Computed values

Q: What does DFT-LDA give for K substituting for Sr in Sr2CoPdN (space group P4/mmm) (1 in 12)?
A: The density of states within about 0.4 eV of the Fermi level is 0.495 states/eV per atom.

Task: estimate the optPBE-vdW result for substitutional Hg on the Al site (Hg_Al) (11-fold site) in trigonal Ba7Al13 (space group P-3m1) (substituted fraction x = 1/26).
Answer: density of states within about 0.4 eV of the Fermi level 0.497 states/eV per atom

Q: What does r2SCAN meta-GGA give for substitutional P on the C site (P_C) in hexagonal Nb2CN (space group P6_3/mmc) (substituted fraction x = 1/8)?
A: The density of states within about 0.4 eV of the Fermi level is 0.400 states/eV per atom.

Q: What does DFT-LDA give for monoclinic Ca3Cu3Zn8 (space group C2/m)?
A: The density of states within about 0.4 eV of the Fermi level is 0.433 states/eV per atom.

Q: What does DFT-LDA give for trigonal Ti3AgS6 (space group P-31c)?
A: The density of states within about 0.4 eV of the Fermi level is 0.475 states/eV per atom.

Q: What does optPBE-vdW give for tetragonal MnFeSi2 (space group P4/mmm)?
A: The density of states within about 0.4 eV of the Fermi level is 0.725 states/eV per atom.

Task: estimate the HSE12s result for a neutral Bi-on-As antisite defect (Bi_As) in cubic Ga4AsBi3 (space group P-43m) (32-atom supercell).
Answer: density of states within about 0.4 eV of the Fermi level 0.033 states/eV per atom

Q: What does DFT (PBEsol) give for cubic VWMoRu (space group F-43m)?
A: The density of states within about 0.4 eV of the Fermi level is 1.003 states/eV per atom.

Task: estimate the DFT (PBEsol) result for substitutional Sb on the Ag site (Sb_Ag) (site 2 of 2) in tetragonal AuAg2GeSe4 (space group I-4) (substituted fraction x = 1/8).
Answer: density of states within about 0.4 eV of the Fermi level 0.402 states/eV per atom

Q: What does r2SCAN meta-GGA give for a neutral vacant Cu site (Va_Cu) (site 1 of 2) in hexagonal MnAuCu6 (space group P-6m2) (24-atom supercell) (remark: not the ground state)?
A: The density of states within about 0.4 eV of the Fermi level is 0.361 states/eV per atom, the spin polarisation near the Fermi level is -12.84 %, the net spin moment of the cell is 12.78 μB and the largest spin moment on one atom is 4.177 μB.

Q: What does HSE06 hybrid DFT give for A15 V3Pd?
A: The density of states within about 0.4 eV of the Fermi level is 0.895 states/eV per atom.

Task: estimate the r2SCAN meta-GGA result for hexagonal Nb4InGaB2 (space group P-6m2).
Answer: density of states within about 0.4 eV of the Fermi level 0.312 states/eV per atom

Q: What does HSE06 hybrid DFT give for substitutional Ni on the Au site (Ni_Au) (6-fold site) in cubic YAu5 (space group F-43m) (x_Ni = 5%)?
A: The density of states within about 0.4 eV of the Fermi level is 0.419 states/eV per atom.

Task: estimate the r2SCAN+SOC result for tetragonal ZrNbRu2 (space group P4/mmm).
Answer: density of states within about 0.4 eV of the Fermi level 0.930 states/eV per atom

Q: What does r2SCAN+D3(BJ) give for A15 Nb3Ge (space group Pm-3n)?
A: The density of states within about 0.4 eV of the Fermi level is 1.050 states/eV per atom.

Task: estimate the AM05 result for YIr6Ge3Si (space group P-6m2).
Answer: density of states within about 0.4 eV of the Fermi level 0.368 states/eV per atom

Task: estimate the r2SCAN+SOC result for tetragonal HfPd2Au (space group P4/mmm).
Answer: density of states within about 0.4 eV of the Fermi level 0.324 states/eV per atom

Task: estimate the DFT (PBEsol) result for substitutional Ni on the Fe site (Ni_Fe) in tetragonal Hf4FePt (space group P4/mcc) (substituted fraction x = 1/4).
Answer: density of states within about 0.4 eV of the Fermi level 1.117 states/eV per atom

Q: What does DFT (PBEsol) give for a neutral vacant Hf site (Va_Hf) (site 1 of 2) in rhombohedral Hf4MoC3N2 (space group R-3m) (30-atom supercell)?
A: The density of states within about 0.4 eV of the Fermi level is 0.232 states/eV per atom.

Task: estimate the r2SCAN+SOC result for cubic PdIn (space group Pm-3m).
Answer: density of states within about 0.4 eV of the Fermi level 0.321 states/eV per atom

Q: What does HSE06 hybrid DFT give for hexagonal LaZrNi4Ga2 (space group P-6m2)?
A: The density of states within about 0.4 eV of the Fermi level is 0.523 states/eV per atom.

Task: estimate the HISS result for Cu substituting for Al (11-fold site) in Ni6ZnAl8 (space group R-3) (1 in 16).
Answer: density of states within about 0.4 eV of the Fermi level 0.268 states/eV per atom

Task: estimate the r2SCAN+SOC result for a neutral Ge interstitial in La3AgAl3Ge2 (space group P31m) (27-atom cell).
Answer: density of states within about 0.4 eV of the Fermi level 0.404 states/eV per atom

Q: What does rVV10 give for substitutional Cl on the Se site (Cl_Se) (site 2 of 2) in rhombohedral Pt3Se4 (space group R-3m) (substituted fraction x = 1/16)?
A: The density of states within about 0.4 eV of the Fermi level is 0.363 states/eV per atom.

Q: What does r2SCAN+D3(BJ) give for monoclinic ZrTiSe2Te2 (space group Pm)?
A: The density of states within about 0.4 eV of the Fermi level is 0.333 states/eV per atom.

Task: estimate the BLYP result for a neutral Ir self-interstitial (Ir_i) in orthorhombic SrIrIn2Ga2 (space group Pmma) (24-atom supercell).
Answer: density of states within about 0.4 eV of the Fermi level 0.231 states/eV per atom

Task: estimate the r2SCAN+D3(BJ) result for monoclinic TaTi2SnS8 (space group P2/m).
Answer: density of states within about 0.4 eV of the Fermi level 0.314 states/eV per atom

Q: What does MS-B86bl give for tetragonal ScIrCoB2 (space group I-4m2)?
A: The density of states within about 0.4 eV of the Fermi level is 0.443 states/eV per atom.

Q: What does optPBE-vdW give for a neutral Ag-on-Co antisite defect (Ag_Co) (next to 4 Ag, 6 Co and 2 Ni) in monoclinic Co4Ni3Ag (space group P2/m) (32-atom supercell)?
A: The density of states within about 0.4 eV of the Fermi level is 1.173 states/eV per atom, the spin polarisation near the Fermi level is -71.20 %, the net spin moment of the cell is 32.02 μB and the largest spin moment on one atom is 1.713 μB.

Task: estimate the DFT (PBEsol) result for substitutional Ga on the As site (Ga_As) in cubic Ni2As (space group Fm-3m) (x_Ga = 12.5%).
Answer: density of states within about 0.4 eV of the Fermi level 0.771 states/eV per atom

Q: What does r2SCAN meta-GGA give for a neutral C interstitial in Sc8C3O (space group R-3m) (48-atom cell)?
A: The density of states within about 0.4 eV of the Fermi level is 0.535 states/eV per atom.

Q: What does r2SCAN meta-GGA give for Mn substituting for Cu (next to 10 Cu and 2 Ge) in Cu8Ge (space group I4/mmm) (1 in 24)?
A: The density of states within about 0.4 eV of the Fermi level is 0.324 states/eV per atom, the spin polarisation near the Fermi level is -5.67 %, the net spin moment of the cell is 4.038 μB and the largest spin moment on one atom is 3.873 μB.